With r²SCAN, we obtain for PbBPO5 (space group P3221) a m_h* (harmonic average over directions) of 1.940 m_0 and a median optical transition energy of 10.35 eV.

Calculations on Cd4ZnS3Te2 (space group Cm) with Stillinger-Weber (force field) yield a G_Hill of 31.45 GPa, a modulus of elasticity (Hill average) of 79.80 GPa, a Poisson's ratio (Voigt–Reuss–Hill average) of 0.269, a longitudinal acoustic velocity (polycrystalline average) of 4.334 km s⁻¹, a speed of sound (shear waves, polycrystal) of 2.437 km s⁻¹ and a θ_D from the mean sound velocity of 268.5 K.

With SevenNet-l3i5 (machine-learned potential), we obtain for Ag2ZnSiS4 (space group No. 82) (-3% (001) biaxial strain) an E(ε) − E(0) of 7.584 meV atom⁻¹ and a half-trace of the in-plane stress tensor (compression negative) of -1.928 GPa.

With MACE-MPA-0 (machine-learned potential), we obtain for Co6PtPd (space group No. 123) (uniaxially strained by +2.4% along [110]) a stress along the uniaxial loading direction (positive for tension) of 6.039 GPa.

With OFR2, we obtain for LaNi4Ag (space group No. 216) (with the lattice vectors of LaPt4Ag) a mean density of states in a window of roughly ±0.2 eV centred on E_F of 1.149 states/eV per atom, a degree of spin polarisation around E_F of -59.33 % and a largest atomic spin magnetic moment of 0.406 μ_B.

Calculations on Y2Pt3PdCd2 (space group No. 156) with N12 yield an atomic volume of 19.8 Å³ per atom.

Calculations on Ag5Al3 (space group No. 12) with r²SCAN yield a cell parameter a of 11.98 Å, a cell length b of 2.919 Å, a cell length c of 9.489 Å, a crystallographic density D_x of 7.817 g/cm³, a mean distance to the closest neighbouring atom of 2.757 Å and a lattice parameter β (conventional cell) of 127.5 degrees.

Calculations on CaLa2ZrO6 (space group No. 146) with PBEsol yield a m_h* (harmonic average over directions) of 2.240 m_0.

With DD-PBE0+SOC, we obtain for C2H6IAs (space group No. 61) a theoretical energy band gap of 4.93 eV.

With PET-OMat-S (machine-learned potential), we obtain for B20 RuGe (space group P213) (-0.75% uniaxial strain along [001]) an atomic volume of 14.6 Å³ per atom.

Calculations on Zr3Pt2NiGe3 (space group No. 156) with HSE06 yield a theoretical lowest direct band-gap energy E_dir of 1.818 eV and a m_h* (harmonic average over directions) of 0.425 m_0.

Calculations on Ta3W2Nb3 (space group No. 44) (under 8 GPa pressure) with r²SCAN yield an atomic volume of 16.8 Å³ per atom.

With PBEsol, we obtain for CsNiIrCl6 (space group No. 149) a lowest Γ-point phonon frequency excluding acoustic modes (imaginary reported as negative) of 40.71 cm⁻¹.

With PET-OMat-S (machine-learned potential), we obtain for Mn4Co3Ni (space group No. 123) a G_Hill of 83.10 GPa, a modulus of elasticity (Hill average) of 212.9 GPa, an elastic modulus C11 of 236.1 GPa, an elastic modulus C12 of 123.6 GPa, an elastic modulus C13 of 124.5 GPa and an elastic modulus C33 of 241.8 GPa.

With LDA, we obtain for PbRhO3 (space group No. 194) a mean density of states in a window of roughly ±0.2 eV centred on E_F of 0.548 states/eV per atom.

Calculations on WO3 (space group No. 60) (-1% (001) biaxial strain) with r²SCAN yield an electron effective mass of 0.42 m_0. Measurements on unstrained WO3 (P21/c) find an electron mass of 0.9 m_e (298 K, approximate value).

With HSE06+D3, we obtain for C4Cl3CoO4Si (space group R3) a theoretical energy band gap of 5.43 eV.

Calculations on Pd4Ge (space group No. 2) with PBEsol yield an atomic volume of 14.6 Å³ per atom.

Calculations on Sr3Bi2 (space group No. 167) with LDA (remark: doubtful: it includes the strain energy of another functional's geometry) yield a structural energy difference relative to the R-3 form of 119.6 meV atom⁻¹.

With HSEsol, we obtain for Ba2ZnSeO6 (space group Fm-3m) a theoretical energy band gap of 1.58 eV.

Calculations on LuVPO (space group No. 51) (+2% (100) biaxial strain) with PBEsol+DMFT yield a theoretical energy band gap of 0.59 eV.

Calculations on In3Al3PSb5 (space group No. 25) with MS-PBEl (remark: doubtful: it includes the strain energy of another functional's geometry) yield a ΔE_f of 0.08 eV per atom.

Calculations on V2Ta3Mo2C7 (space group R3m) with r²SCAN yield an atomic volume of 10.3 Å³ per atom.

Calculations on TaMo (space group Pm-3m) with PBEsol (remark: without LO-TO splitting) yield a highest-frequency Γ mode without LO–TO splitting of 229 cm⁻¹.